Computed values

Task: estimate the PBEsol result for Mg2Cd2Zn4Te5Se3 (Pm).
Answer: E_f -0.57 eV per atom

Q: What does r²SCAN give for Ca replacing Pd (Ca_Pd) in L12 FePd3 (1 out of 24)?
A: The ΔE_sub is 0.06 eV.

Task: estimate the r²SCAN result for Sn substituting for As (site 4 of 4) in Ga7NP2As4 (P1) (1 in 8) (remark: doubtful: the cells may differ in a second way, such as a distortion that only some of them made, so their differences needn't come from the stated change).
Answer: lattice parameter a 3.909 Å, b 6.719 Å, cell length c 11.62 Å, mean distance between the dopant and its 4 nearest neighbours 2.589 Å and ΔV_atom/V_atom 3.401 %

Q: What does r²SCAN give for Pd6SnSb2 (P-62m)?
A: The volume is 17.2 A^3/atom.

Q: What does PBEsol give for Rb8Na4BiAs3 (Imm2)?
A: The E_f is -0.34 eV per atom.

Q: What does r2SCAN+D3(BJ) give for a sheet of YInI6 (C2) (1 layer)?
A: The energy of cleavage is 0.17 J/m².

Q: What does r²SCAN give for a (001)-oriented surface of PoSe3 (Im-3m) (8.8 Å thick layer)?
A: The electronic density of states near the Fermi level (within about 0.2 eV) is 0.661 states/eV per atom.

Task: estimate the PET-OMat-S (machine-learned potential) result for Co4PdNi (P3m1).
Answer: E_f 0.05 eV per atom

Task: estimate the r²SCAN result for a neutral Cu self-interstitial (Cu_i) in K2CuPbN6O12 (Fmmm) (44-atom simulation cell) (remark: doubtful: this method may have relaxed the cell to another structure than the given one).
Answer: electronic density of states near the Fermi level (within about 0.4 eV) 0.080 states/eV per atom, spin polarization near the Fermi level -70.72 % and largest on-site spin moment 0.293 μB

Task: estimate the r²SCAN result for Mg replacing Cd (Mg_Cd) in CdSn2As2 (R-3m) (with 14.3% magnesium).
Answer: electronic density of states near the Fermi level (within about 0.4 eV) 0.283 states/eV per atom

Q: What does HSE06 give for the (11-20) surface of PbSnSSe (R3m) (10.5 Å film) (remark: doubtful: the cells may differ in a second way, such as a distortion that only some of them made, so their differences needn't come from the stated change)?
A: The γ_surf is 0.28 J/m².

Q: What does mBEEF give for a neutral Si vacancy (V_Si) (site 3 of 3) in a sheet of SiAs (36-atom simulation cell)?
A: The conduction band minimum below the vacuum level is 4.86 eV.

Q: What does HSE06 give for a (11-20)-oriented surface of CoAu3Al6 (P3m1) (6.3 Å thick layer) (remark: doubtful)?
A: The electronic density of states near the Fermi level (within about 0.2 eV) is 0.353 states/eV per atom.

Q: What does r2SCAN+D3(BJ)-ATM give for a (100)-oriented surface of K3OBr (P4/mbm) (7.3 Å thick layer)?
A: The conduction band minimum below the vacuum level is 0.68 eV.

Q: What does optB86b-vdW give for a sheet of SnZnTe2 (P6_3mc) (number of layers: 1) (remark: doubtful)?
A: The conduction band minimum below the vacuum level is 4.72 eV.

Task: estimate the PET-OMAD-S (machine-learned potential) result for Sc5Ag4In (P4/mmm).
Answer: compression modulus 82 GPa